Cu diffusion along the Σ7 (321)[-111] symmetric tilt grain boundary in fcc Au by r2SCAN meta-GGA (remark: this method missed its lab check) => segregation energy from the energetically most favorable site in bulk gold (negative if exothermic) -0.10 eV